According to rev-vdW-DF2, interstitial hydrogen just below the platinum (111) surface (hydrogen overlayer of 10.6 atoms/nm² (5 per cell), most loosely bound atom at its most stable interstitial site 2.15–4.3 Å deep, others left adsorbed) has a smallest of the three hydrogen vibration frequencies in the rigid-lattice approximation of 927 cm^-1, a middle of the three vibrational frequencies of H (host atoms fixed) of 931 cm^-1 and a frozen-host frequency of the hardest of the three vibrational modes of the hydrogen atom of 945 cm^-1.